β-Si3N4(0001) with 6.0 OH/nm² and 6.0 NH/nm², reaction O-H* + Ru(cymene)(chd) → O-Ru(chd)(cymene·H)* (Ru(cymene)(chd) = (1,3-cyclohexadiene)(p-cymene)ruthenium), simulation cell cross-section 1.50 nm² | HSE06-D3(BJ)//r2SCAN+rVV10 (remark: r2SCAN+rVV10 missed its lab check on barriers; a lower path may exist; the saddle may be that of another motion; the slab has a lower form) | energy barrier with respect to the adsorbed state 1.83 eV | TS energy relative to separated reactants 0.91 eV
Si(100)-2×1 saturated with coadsorbed NH2 and H (one pair per dimer, all NH2 on one side of the row), reaction N-H* + ZrCl4 → N-ZrCl3* + HCl (first ligand exchange), slab area 1.18 nm² per cell | r2SCAN+rVV10 (remark: this method missed its lab check on barriers; a higher saddle may lie on the way) | ΔE‡ relative to the adsorbed reactants 1.14 eV | ETS relative to the separated reactants -0.68 eV | reverse barrier (from an intermediate) 0.47 eV | effective activation barrier E_eff (maximum height of any state above any preceding state, desorption included) 1.83 eV
amorphous Al2O3 with 7.2 OH per 100 Å² of surface, reaction ZnEt2 → ZnEt* + Et* (ZnEt2 = diethylzinc), simulation cell cross-section 1.11 nm² | optB88-vdW//r2SCAN+rVV10 (remark: r2SCAN+rVV10 missed its lab check on barriers; a higher saddle may lie on the way; a lower path may exist; one patch of a glass that a learned potential made; other bonds change too; the slab has a lower form) | energy barrier with respect to the adsorbed state 1.36 eV | TS energy relative to separated reactants 0.27 eV
otherwise hydrogen-covered silicon (110) surface, reaction GeH3* → GeH* + H2(g) (elimination from an adsorbed fragment; the group's H leaves with one of its own H atoms) at two bonded surface atoms (Ge-GeH3 and Ge-H), periodic surface cell, 1.25 nm² | ωB97M-V//r2SCAN+rVV10 with a CCSD(T) cluster correction (remark: not checked against measurements; a higher saddle may lie on the way; the saddle covers only part of the step; the surface rearranged as it relaxed) | reaction barrier 1.93 eV | barrier for the back reaction of the adsorbed products 0.46 eV
amorphous SiO2 with 4.1 OH per 100 Å² of surface, reaction O-H* + GeCl4 → O-GeCl3* + HCl, simulation cell cross-section 1.45 nm² | optB88-vdW//r2SCAN+rVV10 (remark: r2SCAN+rVV10 missed its lab check on barriers; a higher saddle may lie on the way; one patch of a glass that a learned potential made; the adsorbed and transition states count from slightly different forms of the surface; the slab has a lower form) | energy barrier with respect to the adsorbed state 1.16 eV
TiN(111) surface with a full O monolayer at bulk-continuation N sites, one in three O present as O-H, reaction O-H* + MoO2Cl2 → O-MoOCl2(OH)*, simulation cell cross-section 0.93 nm² | r2SCAN+rVV10 (remark: this method missed its lab check on barriers; crowded by its periodic images; the adsorbed molecule is an ion) | energy barrier with respect to the adsorbed state 0.00 eV
monoclinic HfO2(001) with a bridging hydroxyl coverage of 7.6 OH/nm², reaction O-H* + ZrCp(NMe2)3 → O-Zr(C5H5)(NMe2)2* + HNMe2 (first ligand exchange), periodic surface cell, 1.06 nm² | ωB97M-V//r2SCAN+rVV10 (remark: r2SCAN+rVV10 missed its lab check on barriers; a lower path may exist; crowded by its periodic images) | activation energy with respect to the adsorbed reactant 0.27 eV | transition state energy with respect to the isolated reactants -1.28 eV | barrier for the back reaction of the adsorbed products 0.59 eV
amorphous InGaZnO4 with 6.9 OH per 100 Å² of surface, reaction O-H* + HfCl4 → O-HfCl3* + HCl, simulation cell cross-section 1.16 nm² | HSE06-D3(BJ)//r2SCAN+rVV10 (remark: r2SCAN+rVV10 missed its lab check on barriers; includes a rearrangement of the surface; one patch of a glass that a learned potential made; the adsorbed molecule has a nearly broken bond; the slab has a lower form) | energy barrier with respect to the adsorbed state 1.54 eV
amorphous Ta2O5 with 4.7 OH per nm², reaction EtOH → OEt* + H* (by O-H scission; EtOH = ethanol), 1.27 nm² cell | optB88-vdW//r2SCAN+rVV10 (remark: r2SCAN+rVV10 missed its lab check on barriers; a lower path may exist; one patch of a glass that a learned potential made; the slab has a lower form) | energy barrier with respect to the adsorbed state 0.74 eV | TS energy relative to separated reactants -0.49 eV
pristine Ru(0001), reaction HexSH → C6H13S* + H* (by C-H scission; HexSH = hexanethiol), simulation cell cross-section 1.01 nm² | optB88-vdW//r2SCAN+rVV10 (remark: r2SCAN+rVV10 missed its lab check on barriers; a lower path may exist) | energy barrier with respect to the adsorbed state 0.76 eV | TS energy relative to separated reactants -1.19 eV